When SnMo6Se8 in R-3 is calculated with GGA-PBEsol, the total magnetic moment per atom is 0.0 μ_B/atom.
When Na2Al2TeS3 in C2 is calculated with r²SCAN, the total magnetic moment per atom is 0.0 μ_B/atom.
When Th2C2Se in C2/c is calculated with r²SCAN, the total magnetic moment per atom is 0.0 μ_B/atom.
When MgTeO4 in No. 13 is calculated with r²SCAN, the total magnetic moment per atom is 0.0 μ_B/atom.